Computed values

[r2SCAN on HSE06 geometries] alpha-Al2O3 [No. 167], Fe(i), charge +3, spin 1/2, about Ci symmetry, nucleus: Al with 6 O at 1.80 to 2.10 Å, 2.85 Å from the atom with the most spin, mean of 2 alike, the lower in isotropic coupling's size of 2 such: ²⁷Al quadrupolar coupling constant = -2.85 MHz, spin-up minus spin-down electron count in the atom's Voronoi cell = 0.001 electrons
[ωB97M-V//r2SCAN+rVV10] AlMe2Cl adsorbed on hydroxylated anatase TiO2(001), with 4.7 terminal OH per nm², coverage 0.78 per nm², intact (remark: not checked against measurements; the real surface's reconstruction is left out; counts from the monomer, though the vapour can be largely dimers; at best metastable, as a reacted form is lower in r2SCAN+rVV10): E_slab+ads − E_slab − E_ads,free = -1.64 eV
[r2SCAN+rVV10] Si2N2O in non-crystalline form, reaction Si-N + H2O → Si-OH + H-N of one molecule with one Si-N bond, at one 1.75 Å bond picked as typical, with the attacked Si bonded to 1 O and 3 N, and the leaving N to 3 Si at angles of 87° and 134° to the bond, with the molecule beside it, before it reacts (remark: a learned potential made the glass; other bonds change too): internuclear distance r between the attacked silicon and the leaving nitrogen = 1.75 Å, Si(attacked)–O(molecule) distance = 4.13 Å, O(molecule)–H(transferred) distance = 1.09 Å, distance between the leaving-group nitrogen and the transferring hydrogen = 4.34 Å
[ωB97M-V/C-PCM//B3LYP-D4] HF-induced Si–Cl bond rupture in SiH3-Cl in aqueous media, associative pathway, 3 additional explicit waters, etchant concentration 1 mol/L (remark: this method missed its lab check; the change with temperature is unreliable; rough, as its top isn't a saddle): log10(k_Eyring/s⁻¹) per bond at 80 °C with 1 mol/L etchant = 6.9
[r2SCAN+rVV10//rev-vdW-DF2] NHN adsorbed on Ir(211) (remark: the same calculation in rev-vdW-DF2 missed its lab check): formation energy relative to NH3(g) and H2(g) = 1.03 eV
[DD-PBE0 on r2SCAN geometries] an extra Mo atom in organosilicate glass (SiCOH) with CH2 as a quarter of its bridges, Fermi level at mid-gap (remark: not checked against measurements; the glass is a bond-switching model; no lower charge was tried): energetically favored charge state = 1 e
[r2SCAN + transition-state theory] interstitial H in amorphous In-Zn-O with an In/Zn atomic ratio of 1/5, 150-atom supercell, sample 1 (remark: a learned potential made the glass; the activation energy is too high, to judge by measurements): log10 of the defect diffusion coefficient in cm²/s for charge state +1 at 100 °C = -16.7, log10 of the defect diffusion coefficient in cm²/s for charge state +1 at 200 °C = -13.4, log10 of the defect diffusion coefficient in cm²/s for charge state +1 at 300 °C = -11.2, log10 of the defect diffusion coefficient in cm²/s for charge state +1 at 400 °C = -9.7
[harmonic transition-state theory on RPBE//rev-vdW-DF2] dissociation of adsorbed CH3C into adsorbed CH2C and H on W(110): base-10 logarithm of the forward reaction rate constant in s⁻¹ at 200 °C = 5.5, base-10 logarithm of the forward reaction rate constant in s⁻¹ at 300 °C = 6.6, base-10 logarithm of the forward reaction rate constant in s⁻¹ at 400 °C = 7.4, 300 °C reverse rate constant per site at unit coverages, log10(k/s⁻¹) = 7.7
[ωB97M-V/SMD//B3LYP-D4] aqueous acid attack by H3O⁺ on cluster-modeled SiCN (Si(NH2)3-NHCH3) with hydrolytic Si-N bond rupture, associative pathway, 3 additional explicit waters, etchant concentration 1 mol/L (remark: this method missed its lab check; probably overstates the barrier, as another protonated group would leave first; ωB97M-V's Si-N barriers are far below those from measured etch rates): activation free energy at 25 °C (largest rise from the reactants or any earlier minimum) = 41.6 kJ mol⁻¹, log10(k_Eyring/s⁻¹) per bond at 25 °C with 1 mol/L etchant = 5.5
[r2SCAN] interfacial P in the Mo(110)/Ta-TaN(0001) coincidence interface (Ta-terminated TaN, WC structure type), one solute atom per 1.05 nm², with TaN strained 1.4% and -0.7% to fit a 15:14 surface-cell match at 0.4° rotation (remark: this method missed its lab check; an idealized interface, with no sites tried inside the TaN; the host has moments that may be an artifact): Rice-Wang embrittlement energy per solute atom, signed negative for embrittlers and positive for cohesion enhancers, solute ending up on the TaN fracture surface = -2.12 eV, change in work of separation per unit area, solute on the TaN fracture surface = -0.32 J/m^2
[ωB97M-V//ωB97X-D3(BJ)] gas-phase dissociative ionization e⁻ + InMe2(GeH3) → InMe(GeH3)⁺ + CH3 + 2 e⁻ (remark: not checked against measurements): thermodynamic energy threshold E_thr at 0 K = 8.61 eV
[r2SCAN+SOC + Boltzmann transport with a constant relaxation time] beta-ZrNiH [No. 63], structure optimized with r2SCAN, axes chosen so that b > c > a (remark: the same calculation in r2SCAN missed its lab check on Hall coefficients for a constant mean free path; so anisotropic that a polycrystal's value can lie far from the mean): ordinary low-field Hall coefficient R_H for B ∥ a at 295 K (negative for electrons) = -0.582 ×10⁻¹⁰ m³/C, 295 K ordinary Hall coeff. (low field, B along b, − for electrons, + for holes) = 0.370 ×10⁻¹⁰ m³/C, ordinary Hall coefficient R_0 in the low-field limit (T = 295 K, H ∥ c, negative for electrons) = 2.41 ×10⁻¹⁰ m³/C, ordinary ⟨R_H⟩ (295 K, B → 0, orientation average) = 0.732 ×10⁻¹⁰ m³/C
[HSE06] substitutional Hf on the Mo site in freestanding 2H-MoS2 monolayer (remark: such sites, shapes and spins missed their lab check): nearest-neighbour Hf–S distance in charge state +1 = 2.50 Å, net atomic charge of Hf from Bader analysis, charge state +1 = 2.03 e, nearest-neighbour Hf–S distance in charge state 0 = 2.49 Å, net atomic charge of Hf from Bader analysis, charge state 0 = 2.01 e, overall spin moment when the charge is -1 = 1 Bohr magnetons, nearest-neighbour Hf–S distance in charge state -1 = 2.47 Å
[r2SCAN+rVV10] Ta(OMe)5 adsorbed on bare Cu(111), coverage 0.67 per nm², intact: net QTAIM charge of the adsorbate = -0.15 e, Φ(with adsorbate) − Φ(without adsorbate) = -1.31 eV
[ωB97M-V//ωB97X-D3(BJ)] the gas-phase dissociation InMe2(NiPr2)⁺ → InMe(NiPr2) + CH3⁺ (remark: not checked against measurements): 0 K dissociation energy = 5.88 eV
[r2SCAN] amorphous In-Ga-Zn oxide (In:Ga:Zn = 1:3:2), Ga atom (bonded to 4 O; 2.73 Å from the defect) at interstitial H (charge -1; as a hydroxyl; nearest metals Ga at 2.3 Å, Zn at 2.6 Å, Ga at 2.7 Å, Zn at 2.9 Å and Zn at 3.3 Å) (remark: not checked against measurements; a learned potential made the glass; metals trap two of the electrons, and in HSE06 such forms are almost never as stable as charge +1; without the cell's charged background, about 0.2 eV higher per unit of positive charge; with the core hole its sign may differ): ΔE_B(Ga 1s, initial state) with respect to the pristine-film Ga average = 0.05 eV, Ga 1s binding energy shift without final-state effects, relative to the same atom in the absence of the defect = 0.11 eV
[rev-vdW-DF2] Al(C2H5)3 adsorbed on Al-terminated θ-CuAl2(001) precovered with 15.7 Al per nm², surface cell area 1.46 nm² (remark: this method missed its lab check on clean surfaces): chemisorption or physisorption energy (negative if bound) = -1.17 eV, change in adsorption energy relative to the clean surface (positive = weaker binding) = 0.06 eV
[rev-vdW-DF2] freestanding monolayer 2H-WSe2 with SH at the Se site (remark: such values missed their lab check): (0/+) charge transition level above the VBM = 1.01 eV, (0/+) charge transition level below the CBM = 0.59 eV, (+1/0) charge transition level relative to the vacuum level = -4.30 eV, (−/0) charge transition level above the VBM = 1.73 eV, (−/0) charge transition level below the CBM = -0.13 eV, (0/-1) charge transition level relative to the vacuum level = -3.59 eV
[r2SCAN + T-matrix and Boltzmann transport] monoclinic HfO2 [P21/c], interstitial Ni, charge +2, no free-carrier scattering, 1e20 defects/cm³, averaged over directions (remark: this method missed its lab check on dopants that give free carriers; the defect's scattering is probably a little low; the host's anharmonic force constants fit less well than usual): k_L (T = 300 K, boundary scattering length 20 nm) = 4.77 W/m-K, k_L (T = 300 K, boundary scattering length 100 nm) = 7.25 W/m-K, k_L (T = 300 K, boundary scattering length 1000 nm) = 10.0 W/m-K
[ωB97M-V//r2SCAN+rVV10 with a CCSD(T) cluster correction] amorphous SiO2 with 4.1 F/nm², ligand transfer F* + SiHCl(CH3)2 → Cl* + SiHF(CH3)2, which hands Cl to a top Si atom (originally bonded to 3 O and 1 F), 1.45 nm² surface cell (remark: r2SCAN+rVV10 missed its lab check on barriers; one patch of a glass that a learned potential made): intrinsic activation energy (relative to the adsorbed reactant) = 2.02 eV, transition-state energy relative to the separated reactants = 1.52 eV, reverse barrier from the adsorbed products = 1.68 eV, effective activation energy E_a,eff (largest uphill climb from any state to a later one, desorption included) = 2.02 eV
[r2SCAN+rVV10] clean Ru(0001) surface, H2O adsorbed on a full inhibitor layer of hexafluoroacetylacetone (enol) (bound by Hhfac → C5HO2F6* + ½ H2; 2.5 per nm²), 1.57 nm² supercell (remark: includes a rearrangement of the surface): change in surface dipole moment per simulation cell upon adsorption (positive when its positive end faces outward) = 0.08 e Å, Φ(with adsorbate) − Φ(without adsorbate) = -0.09 eV, ZPE correction to the adsorption energy = 0.12 eV, entropy of adsorption in the harmonic approximation at 250 °C and 1 bar = -163 J/(mol K)
[HSE06-D3(BJ)//r2SCAN+rVV10] gaseous InF2Cl (remark: only r2SCAN+rVV10 has a lab check's verdict): association energy of two monomers per dimer, negative if bound = -1.98 eV
[r2SCAN] InAs [No. 216], Si solute atom at an In lattice site, coherent TB on (111),, rotational twin, charge state +1 (remark: not checked against measurements): dopant segregation energy at the site closest to the fault plane, taken from the side of the polar fault with the lower dopant energy, negative values meaning segregation is favored = 0.030 eV, dopant segregation energy at the most favorable site near the fault, taken from the side of the polar fault with the lower dopant energy, negative values meaning segregation is favored = -0.012 eV
[r2SCAN+rVV10] clean Pt(111) surface, reaction [C5H7O2]* + Ru(tmm)(CO)3 → [C5H7O2]Ru(tmm)(CO)2* + CO (Ru(tmm)(CO)3 = tricarbonyl(trimethylenemethane)ruthenium) at a full inhibitor layer of acetylacetone (enol) (bound by Hacac → C5H7O2* + ½ H2; 2.4 per nm²), 1.67 nm² supercell (remark: not checked against measurements): energy change of reaction from isolated reactants to adsorbed products = 0.79 eV, reaction energy between isolated reactants and isolated products = 0.97 eV